Simulation summary

1. W18RhZn17N36 in C2/m, (100) face: DFT-r2SCAN surface energy σ 2.35 J m⁻²
2. defect chalcopyrite In2ZnSe4, (100) face: r²SCAN+rVV10 surface energy σ 0.62 J m⁻²
3. Ni4TiSc3 in P4/mmm, (110) face, no spin: DFT-r2SCAN surface energy σ 1.49 J m⁻²
4. Co6Si2B in P-62m, (11-20) face: DFT-r2SCAN surface energy σ 2.33 J m⁻²
5. Sc3TlN2 in P6_3/mmc, (10-10) face: r²SCAN+rVV10 surface energy σ 1.56 J m⁻²
6. α-quartz SiO2, (0001) face: DFT-r2SCAN surface energy σ 2.57 J m⁻² [experiment: SiO2 (quartz, P3121): mean surface energy 0.78 J/m² (powder)]
7. ZnMg2SeS2 in Cmc2_1, (100) face: r²SCAN+rVV10 surface energy σ 0.60 J m⁻²
8. Ba8W7MoN24 in P1, (100) surface: DFT-r2SCAN (remark: may be polar) surface energy σ 0.88 J m⁻²